Calculated properties

crystal, space group, case, theory, remark, result
"Gd- and F-doped o-ZrO₂ (Pca2₁), Gd on 6.25% of cation sites and F on 3.12% of anion sites", -, "cell and ions relaxed to zero stress, single Zr₃₀Gd₂O₆₂F₂ SQS cell", DFT-PBEsol, not checked against measurements, lattice constant a 5.278 Å; lattice constant b 5.077 Å; lattice constant c 5.100 Å
clean Mo(110) surface, -, "tetrakis(dimethylamido)molybdenum adsorbed on a full inhibitor layer of aniline (bound by aniline → C6H6N* + ½ H2; 2.6 per nm²), less one molecule per cell,, 1.54 nm² periodic slab model", r2SCAN+rVV10, its electronic state is in doubt, shortest distance from the molecule's H to an inhibitor's H 1.93 Å; height of the precursor's Mo above the undisturbed layer's top heavy atom 3.3 Å; net Bader charge of the adsorbed molecule 0.11 e
reaction H2* → 2 H* on Ru(0001) precovered with 1.3 PhEt per nm², -, "1.59 nm² cell, PhEt: ethylbenzene", r2SCAN+rVV10//rev-vdW-DF2, not checked against measurements, reaction energy (each species adsorbed separately) -0.73 eV
an O vacancy in amorphous In-Ga-Zn oxide (In:Ga:Zn = 2:3:1), -, "174-atom sample no. 5, Fermi level at the conduction band minimum, against ½O2", DFT-r2SCAN, a learned potential made the glass; not checked against measurements, lowest formation energy plus long-range migration barrier (charge +2) 3.33 eV
parallel bilayer of HfSe2 on ZrSe2 midway between AbC AbC and AbC BcA stacking, -, "stacking notation starts at the bottom, capitals mark anions, common in-plane lattice imposed on the layers", rev-vdW-DF2, not checked against measurements, electrostatic potential step (vacuum above minus below) 41.1 mV
NiAl, Pm-3m, "free-standing 0.41 nm thick (111) film, 5 atomic layers, both faces Al-terminated", DFT-r2SCAN, not checked against measurements, "excess energy over the bulk crystal (0 K, surplus atoms referred to Al metal) 0.550 eV/atom; excess energy per nominal surface area (0 K, surplus atoms referred to Al metal) 1.55 J/m²"
amorphous oxide with a metal composition of In:Ga:Zn = 5:1:6, -, "Zn atom (bonded to 4 O; 3.35 Å from the defect) at an O vacancy holding one H (charge +1; as H on metal; the missing O was bonded to 1 In, 1 Ga and 1 Zn; nearest metals Zn at 1.8 Å, Ga at 2.0 Å, In at 2.7 Å, Zn at 3.3 Å and Zn at 3.4 Å)", DFT-r2SCAN, "not checked against measurements; a learned potential made the glass; without the cell's charged background, about 0.2 eV higher per unit of positive charge; with the core hole its sign may differ", initial-state Zn 1s binding-energy shift (relative to its element's mean in the defect-free film) -0.14 eV; initial-state Zn 1s binding-energy shift (relative to the same atom without the defect) -0.25 eV
*COH → *CO + *H on Mo₃Si(110) (Si-terminated), -, -, rev-vdW-DF2, this method missed its lab check, activation barrier from the adsorbed reactant 0.41 eV
free-standing (100) slab of tetragonal (P42/nmc) Hf₀.₅Zr₀.₅O₂ with 8 cation layers, -, "indexed with a = 3.6 Å, b = 3.6 Å, c = 5.2 Å, alternating Hf/Zr planes, -3% in-plane biaxial strain, unpassivated", r2SCAN+rVV10, "this method missed its lab check; the film left that phase as it relaxed, and what it became depends on the search", change from the bulk in the spacing between cation layers 7 and 8 (counted from the face with the higher vacuum level) -12.1 %
amorphous InGaZnO₄ with 6.9 OH groups/nm², -, "O atom (bonded to O and Ga of the surface) of adsorbed atomic O, adsorbate coverage of 0.86 per nm²", PBEsol ΔSCF on r2SCAN+rVV10 geometries, "not checked against measurements; one small patch, and a learned potential made the glass; the surface is metastable, as it has a lower form; a bond of the surface opens; less sure, as electrons probably drifted into a level that the hole pulls down", core-level O 1s binding-energy shift (relative to O bonded to 2 H in gaseous H2O) -3.55 eV
HfO₂, "Pca2₁, #29", "hydrogen at an interstitial site (Hᵢ), charge 0, spin 1/2, about C1 symmetry, nucleus: Hf with 7 O at 2.05 to 2.22 Å, 4.6 Å from the atom with the most spin", r2SCAN on HSE06 geometries, this charge is never the stable one; the electron may be partly the host's own, net spin on the atom (in its Voronoi cell) 0.016 electrons
amorphous oxide with a metal composition of In:Ga:Zn = 4:1:1, -, "In atom (bonded to 5 O; 3.89 Å from the defect) at an O vacancy (charge 0; the missing O was bonded to 3 In; nearest metals In at 1.5 Å, In at 1.9 Å, In at 2.9 Å, In at 3.5 Å and In at 3.7 Å)", DFT-r2SCAN, not checked against measurements; a learned potential made the glass; the structure isn't a minimum in HSE06; with the core hole its sign may differ, initial-state In 1s binding-energy shift (relative to its element's mean in the defect-free film) 0.40 eV; initial-state In 1s binding-energy shift (relative to the same atom without the defect) 0.06 eV
quartz (SiO₂), "P3₂21, #154", "complex of substitutional fluorine on the oxygen site and a vacant oxygen site (F_{O}–Va_{O}), q = -1", DFT-r2SCAN, -, Bader charge of Si (one atom 1.4 Å from the defect's centre) 2.89 e; Bader charge of Si (one atom 1.7 Å from the defect's centre) 2.05 e; Bader charge of O (one atom 1.9 Å from the defect's centre) -1.61 e; Bader charge of O (one atom 2.1 Å from the defect's centre) -1.62 e; Bader charge of O (one atom 2.3 Å from the defect's centre) -1.61 e; Bader charge of O (one atom 2.8 Å from the defect's centre) -1.62 e
rutile GeO2, P42/mnm, "Cu on Ge's site, in its lowest form at each charge", DFT-r2SCAN, not checked against measurements, relaxation volume (charge 0) 2.2 Å³
the reaction SiBr3CH3* → SiBr3* + CH3* on Si-terminated C49-TiSi2(021) (axes a < c < b), -, -, harmonic transition-state theory on RPBE//rev-vdW-DF2, "the reactant is unbound in this method, so this means little", log10 of the forward rate constant in s⁻¹ (200 °C) -5.7; log10 of the forward rate constant in s⁻¹ (300 °C) -2.3; log10 of the forward rate constant in s⁻¹ (400 °C) 0.0
abstraction SiH(CH₃)₃(g) + O(g) → Si(CH₃)₃(g) + OH(g), -, -, ωB97M-V//ωB97X-D3(BJ), -, reaction enthalpy at 298 K -30.0 kJ/mol; Gibbs energy of reaction at 100 °C and 1 bar -40.6 kJ/mol; Gibbs energy of reaction at 200 °C and 1 bar -43.4 kJ/mol; Gibbs energy of reaction at 300 °C and 1 bar -46.2 kJ/mol; Gibbs energy of reaction at 400 °C and 1 bar -48.8 kJ/mol
3C-SiC, "F4̄3m, #216", "carbon self-interstitial (Cᵢ), 3C polytype, charge 0, spin 1, about D2d symmetry, nucleus: Si with 4 C at 1.78 to 1.89 Å, 1.78 Å from the atom with the most spin, mean of 4 alike", r2SCAN on HSE06 geometries, -, net spin on the atom (in its Voronoi cell) 0.050 electrons
gas-phase ion-pair formation e⁻ + RuMe4 → RuMe3⁺ + CH3⁻ + e⁻, -, -, ωB97M-V//ωB97X-D3(BJ), not checked against measurements, thermochemical threshold energy at 0 K 9.92 eV
otherwise H-covered Si(001)-(2×1) with SB steps (rebonded), -, "reaction SiH2Cl2(g) → SiH2Cl* + Cl* (dissociative adsorption) at two neighbouring rebonded atoms at a step's foot (bare Ge and bare Ge), 4.73 nm² simulation cell", r2SCAN+rVV10, not checked against measurements, adsorption energy before reaction (negative if bound) -0.42 eV; reaction energy (from the separated reactants to the product) -1.87 eV
the gas-phase dissociation V(NEtMe)2 → V(NEtMe) + NEtMe, -, -, B2GP-PLYP-D3(BJ)//ωB97X-D3(BJ), not checked against measurements, bond dissociation energy at 0 K 3.33 eV
clean Cu(111) surface, -, "reaction [C6H4N3]* + Ru(tmm)(CO)3 → [C6H4N3]Ru(tmm)(CO)2* + CO (Ru(tmm)(CO)3 = tricarbonyl(trimethylenemethane)ruthenium) at a full inhibitor layer of benzotriazole (bound by benzotriazole → C6H4N3* + ½ H2; 4.7 per nm²), less one molecule per cell,, 10 Pa gas pressure, 1.48 nm² cell", transition-state theory on r2SCAN+rVV10, not checked against measurements; with estimated vibrations, log10 of the rate constant of desorption of the gaseous product in s⁻¹ (250 °C) 4.3; log10 of the reaction probability per collision (250 °C) -18.3
Mo on S's site beside a vacancy of S across the layer in free-standing monolayer 2H-MoS2, -, -, DFT-HSE06, such values missed their lab check, transition level above valence band (+1/0) 0.52 eV; transition level below conduction band (+1/0) 1.71 eV; transition level relative to the vacuum level (+1/0) -5.86 eV; transition level above valence band (0/-1) 1.84 eV; transition level below conduction band (0/-1) 0.38 eV; transition level relative to the vacuum level (0/-1) -4.53 eV
one H2O inserted into the amorphous In₂O₃ network as either an intact molecule or a pair of hydroxyls, -, "at a site beside a void where it rests at charge 0 as two hydroxyls, with O bonded to In at 2.14 Å, In at 2.20 Å, and O bonded to In at 2.15 Å, In at 2.22 Å, In at 2.23 Å, Fermi level at the conduction band minimum, against water vapour", DD-PBE0, "a learned potential made the glass; not checked against measurements, and a related check on crystals missed; without dispersion; one site in one model", formation energy (charge 0) -1.20 eV
surface reaction Ta(CH₃O)₃(NH₃)* → Ta(CH₃O)₂(NH₃)* + CH₃O* on the N termination of ε-phase TaN(101̄1), -, -, r2SCAN+rVV10//rev-vdW-DF2, the same calculation in rev-vdW-DF2 missed its lab check, activation barrier from the adsorbed reactant 0.54 eV
clean TiN(100) surface, -, "reaction [C5H4N]* + Mo(NtBu)2(NMe2)2 → NMe2* + [C5H4N]Mo(NtBu)2(NMe2)* (Mo(NtBu)2(NMe2)2 = bis(tert-butylimido)bis(dimethylamido)molybdenum) at a full inhibitor layer of pyridine (bound by pyridine → C5H4N* + ½ H2; 4.5 per nm²), 10 Pa gas pressure, 1.78 nm² cell", transition-state theory on rev-vdW-DF2//r2SCAN+rVV10, "not checked against measurements; from a constrained structure, not a true saddle; with estimated vibrations", log10 of the rate constant of the reaction from the adsorbed state in s⁻¹ (250 °C) -43.2
"oxygen vacancy in amorphous mixed Ga–Zn oxide, metal ratio Ga:Zn = 1:5", -, "simulation cell of 150 atoms, sample ID 4, Fermi level at the conduction band bottom, energies vs. ½O₂", DFT-HSE06, a learned potential made the glass; not checked against measurements, formation energy at the most stable site (charge +2) 3.09 eV; formation energy at the most stable site (charge 0) 2.86 eV
amorphous oxide with a metal composition of In:Ga:Zn = 1:3:2, -, "O atom (bonded to 1 In, 1 Ga and 1 Zn; 2.84 Å from the defect) at an O vacancy holding two H (charge 0; as two H on metals; the missing O was bonded to 2 Ga and 1 Zn; nearest metals Ga at 1.9 Å, Ga at 2.0 Å, Zn at 2.2 Å, Ga at 3.1 Å and Ga at 3.2 Å)", DFT-r2SCAN, such values missed their lab check; a learned potential made the glass, quadrupole coupling C_Q of ¹⁷O 5.58 MHz; field-gradient asymmetry η 0.23
amorphous oxide with a metal composition of In:Ga:Zn = 3:1:1, -, "O atom (bonded to 2 In and 2 Ga; 3.02 Å from the defect) at an O vacancy holding one H (charge -1; as H on metal; the missing O was bonded to 2 In and 2 Zn; nearest metals Ga at 1.6 Å, In at 1.6 Å, Zn at 2.1 Å, Ga at 3.2 Å and Zn at 3.4 Å)", LAK on r2SCAN geometries, "such values missed their lab check; a learned potential made the glass; it may ionize in a larger cell; metals trap two of the electrons, and in HSE06 such forms are almost never as stable as charge +1", quadrupole coupling C_Q of ¹⁷O 3.37 MHz
gaseous HfCl2(NH2), -, name: amidodichlorohafnium, CCSD(T)//ωB97X-D3(BJ), not checked against measurements, vertical ionization energy 7.29 eV; adiabatic ionization energy 7.12 eV; vertical electron affinity 0.95 eV; adiabatic electron affinity 1.09 eV; anion vertical detachment energy 1.29 eV
Au, "Fm3̄m, #225", "sheared along [110] on (001), cell otherwise free to relax", DFT-r2SCAN, past the first instability in r2SCAN, volume change (at 10.5% shear strain) 0.8 %; volume change (at 12.2% shear strain) 1.0 %; volume change (at 14% shear strain) 1.3 %; volume change (at 15.8% shear strain) 1.5 %; volume change (at 17.5% shear strain) 1.8 %
Si dangling bond (backed by three O) with added H near the interface of SiO2 on Si(001) (model 3), -, "z = 3.6 Å into amorphous SiO₂, with z = 0 at interface 2", DFT-r2SCAN, one site in one model; a lower structure may be missing; the same calculation in HSE06 missed its lab check, binding energy (positive if bound) relative to a free H atom (charge 0 before and after) 4.21 eV; binding energy (positive if bound) relative to a free H atom (Fermi level at the VBM of Si) 4.21 eV; binding energy (positive if bound) relative to a free H atom (Fermi level at mid-gap of Si) 4.21 eV; binding energy (positive if bound) relative to a free H atom (Fermi level at the CBM of Si) 4.21 eV
Hf_Ti in free-standing monolayer TiS₃, -, -, DFT-HSE06, not checked against measurements, formation energy when neutral (from hcp Hf and hcp Ti) -0.82 eV